Computed values

With r²SCAN + SOC, we obtain for conduction electrons in LaY3O6 (C2, monoclinic) a Seebeck coefficient at 300 K and a carrier concentration of 1e+18 cm⁻³ of -432 uV/K, a Seebeck coefficient at 300 K and a carrier concentration of 1e+19 cm⁻³ of -239 uV/K, a Seebeck coefficient at 300 K and a carrier concentration of 1e+20 cm⁻³ of -84 uV/K and a Seebeck coefficient at 300 K and a carrier concentration of 1e+21 cm⁻³ of -9 uV/K.
Calculations on hole carriers in Mg2InVN4 (Pmn2_1, orthorhombic) with r²SCAN + SOC yield a Seebeck coefficient at 300 K and a carrier concentration of 1e+18 cm⁻³ of 663 uV/K, a Seebeck coefficient at 300 K and a carrier concentration of 1e+19 cm⁻³ of 465 uV/K, a Seebeck coefficient at 300 K and a carrier concentration of 1e+20 cm⁻³ of 273 uV/K and a Seebeck coefficient at 300 K and a carrier concentration of 1e+21 cm⁻³ of 102 uV/K.
Calculations on conduction electrons in InV3O9 (C2/c, monoclinic) with HSE06 + SOC yield a Seebeck coefficient at 300 K and a carrier concentration of 1e+18 cm⁻³ of -665 uV/K, a Seebeck coefficient at 300 K and a carrier concentration of 1e+19 cm⁻³ of -467 uV/K, a Seebeck coefficient at 300 K and a carrier concentration of 1e+20 cm⁻³ of -271 uV/K and a Seebeck coefficient at 300 K and a carrier concentration of 1e+21 cm⁻³ of -87 uV/K.
With HSE06 + SOC, we obtain for conduction electrons in Ca2MgBi2 (Cmc2_1, orthorhombic) a Seebeck coefficient at 300 K and a carrier concentration of 1e+18 cm⁻³ of -372 uV/K, a Seebeck coefficient at 300 K and a carrier concentration of 1e+19 cm⁻³ of -192 uV/K and a Seebeck coefficient at 300 K and a carrier concentration of 1e+20 cm⁻³ of -56 uV/K.
Calculations on holes in Ba2Ge5N8 (Pmn21) with HSE06 + SOC yield a Seebeck coefficient at 300 K and a carrier concentration of 1e+18 cm⁻³ of 690 uV/K, a Seebeck coefficient at 300 K and a carrier concentration of 1e+19 cm⁻³ of 492 uV/K, a Seebeck coefficient at 300 K and a carrier concentration of 1e+20 cm⁻³ of 294 uV/K and a Seebeck coefficient at 300 K and a carrier concentration of 1e+21 cm⁻³ of 94 uV/K.
Calculations on hole carriers in scandium tantalate (C2/c, monoclinic) with r²SCAN + SOC yield a Seebeck coefficient at 300 K and a carrier concentration of 1e+18 cm⁻³ of 693 uV/K, a Seebeck coefficient at 300 K and a carrier concentration of 1e+19 cm⁻³ of 495 uV/K, a Seebeck coefficient at 300 K and a carrier concentration of 1e+20 cm⁻³ of 298 uV/K and a Seebeck coefficient at 300 K and a carrier concentration of 1e+21 cm⁻³ of 116 uV/K.
Calculations on hole carriers in AgCuHgSnS4 (I-4, tetragonal) with HSE06 + SOC yield a Seebeck coefficient at 300 K and a carrier concentration of 1e+18 cm⁻³ of 586 uV/K, a Seebeck coefficient at 300 K and a carrier concentration of 1e+19 cm⁻³ of 389 uV/K, a Seebeck coefficient at 300 K and a carrier concentration of 1e+20 cm⁻³ of 204 uV/K and a Seebeck coefficient at 300 K and a carrier concentration of 1e+21 cm⁻³ of 63 uV/K.
With r²SCAN + SOC, we obtain for conduction electrons in lanthanum orthotellurate (P2_12_12_1, orthorhombic) a Seebeck coefficient at 300 K and a carrier concentration of 1e+18 cm⁻³ of -447 uV/K, a Seebeck coefficient at 300 K and a carrier concentration of 1e+19 cm⁻³ of -254 uV/K, a Seebeck coefficient at 300 K and a carrier concentration of 1e+20 cm⁻³ of -94 uV/K and a Seebeck coefficient at 300 K and a carrier concentration of 1e+21 cm⁻³ of -13 uV/K.
Calculations on conduction electrons in strontium nitride fluoride (Fd-3m, cubic) with r²SCAN + SOC yield a Seebeck coefficient at 300 K and a carrier concentration of 1e+18 cm⁻³ of -377 uV/K, a Seebeck coefficient at 300 K and a carrier concentration of 1e+19 cm⁻³ of -189 uV/K and a Seebeck coefficient at 300 K and a carrier concentration of 1e+20 cm⁻³ of -58 uV/K.
Calculations on hole carriers in Bi3InSe6 (R3m, rhombohedral) with r²SCAN + SOC (remark: The undoped crystal's own electrons and holes change the coefficient by 10 μV/K or more up to 10¹⁸ per cm³ at 300 K, up to 10¹⁹ at 600 K and up to 10²⁰ at 900 K, and the second set's often at heavier doping and lower temperature too. Those values, of which some even have their sign reversed, hang on the gap, and on giving electrons and holes the same relaxation time. r2SCAN usually makes a gap too narrow. HSE06 gives these bands a gap of 0.30 eV) yield a Seebeck coefficient at 300 K and a carrier concentration of 1e+18 cm⁻³ of 332 uV/K, a Seebeck coefficient at 300 K and a carrier concentration of 1e+19 cm⁻³ of 172 uV/K, a Seebeck coefficient at 300 K and a carrier concentration of 1e+20 cm⁻³ of 68 uV/K and a Seebeck coefficient at 300 K and a carrier concentration of 1e+21 cm⁻³ of 67 uV/K.
Calculations on hole carriers in Cd4Te3Se (P-43m, cubic) with r²SCAN + SOC (remark: The undoped crystal's own electrons and holes change the coefficient by 10 μV/K or more up to 10¹⁸ per cm³ at 900 K, and the second set's often at heavier doping and lower temperature too. Those values hang on the gap, and on giving electrons and holes the same relaxation time. r2SCAN usually makes a gap too narrow. HSE06 gives these bands a gap of 1.17 eV) yield a Seebeck coefficient at 300 K and a carrier concentration of 1e+18 cm⁻³ of 478 uV/K, a Seebeck coefficient at 300 K and a carrier concentration of 1e+19 cm⁻³ of 284 uV/K, a Seebeck coefficient at 300 K and a carrier concentration of 1e+20 cm⁻³ of 115 uV/K and a Seebeck coefficient at 300 K and a carrier concentration of 1e+21 cm⁻³ of 35 uV/K.
With HSE06 + SOC, we obtain for conduction electrons in SrNb8O14 (Pbam, orthorhombic) a Seebeck coefficient at 300 K and a carrier concentration of 1e+18 cm⁻³ of -534 uV/K, a Seebeck coefficient at 300 K and a carrier concentration of 1e+19 cm⁻³ of -337 uV/K, a Seebeck coefficient at 300 K and a carrier concentration of 1e+20 cm⁻³ of -152 uV/K and a Seebeck coefficient at 300 K and a carrier concentration of 1e+21 cm⁻³ of -37 uV/K.